[r2SCAN+rVV10] Fm-3m Ag(110) on Pmn21 Cu3AsS4(010): shortest distance across the interface = 2.51 Å, dipole-induced potential shift at the interface = -0.793 eV
[DFT (r2SCAN)] orthorhombic Ba2SiO4 (space group Pnma): net magnetization = 0.00 μB per atom